Calculated properties

compound; space group; theory; mean phonon frequency (Ag) [cm-1]; mean phonon frequency (Ba) [cm-1]; mean phonon frequency (Ta) [cm-1]; mean phonon frequency (O) [cm-1]
BaAg2Ta2O7; I4/mmm; DFT-r2SCAN; 78; 130; 169; 400